Simulation summary

interstitially incorporated Ti in amorphous Si₂N₂O, +3 charge state, Fermi level at the middle of the gap, averaged over supercells using the most stable site in each | DD-PBE0 on r2SCAN geometries (remark: not checked against measurements; a learned potential made the glass; the guest binds to a flaw of the glass in some cells) | solution energy (atomic Ti reference) -2.21 eV
hexagonal VSi₂ (space group P6₂22), O interstitial, O at its most stable position, relative to O₂ gas | r2SCAN+rVV10 on rescaled r2SCAN geometries (remark: not checked against measurements) | dissolution energy neglecting zero-point vibrations 0.09 eV | heat of solution with the ZPE correction calculated in r2SCAN 0.15 eV
cubic NiSi₂ (space group Fm-3m), substitutional Mo impurity at the Ni site, chemical potentials bounded by the elemental phases or spontaneous vacancy formation, competing compounds not considered | optB86b-vdW on r2SCAN geometries (remark: not checked against measurements) | Mo impurity formation energy in the Ni-rich limit, referenced to bulk Mo 1.64 eV | Mo impurity formation energy in the Si-rich limit, referenced to bulk Mo 0.66 eV
tetragonal Ta₄N₅ (space group I4/m), substitutional Os impurity at the N site, energetically preferred site among the inequivalent ones | DFT (r2SCAN) (remark: not checked against measurements) | defect formation energy of dissolved Os, chemical potentials set by bulk Os and N₂ 5.25 eV
hexagonal Ta₂AlC (space group P6₃/mmc), Cd interstitial | RPBE on r2SCAN geometries (remark: not checked against measurements; it pushes an atom of Al off its site) | heat of solution of Cd from bulk cadmium 3.18 eV
an extra Mo atom in amorphous Ta3N5, charge +5, Fermi level at mid-gap, mean over cells' lowest sites | DD-PBE0 on r2SCAN geometries (remark: not checked against measurements; a learned potential made the glass) | solution energy (atomic Mo reference) -8.43 eV
additional nickel atom in an amorphous SiOCN matrix containing 11% hydrogen, +2 charge state, Fermi level at the middle of the gap, averaged over supercells using the most stable site in each | r2SCAN+rVV10 on r2SCAN geometries (remark: not checked against measurements; the glass is a bond-switching model) | insertion energy relative to bulk Ni 4.17 eV | solution energy (atomic Ni reference) -0.68 eV
cubic AuAl₂ (space group Fm-3m), substitutional Fe impurity at the Au site | PBEsol on r2SCAN geometries (remark: not checked against measurements) | Fe impurity formation energy, referenced to bulk Fe and bulk Au 1.33 eV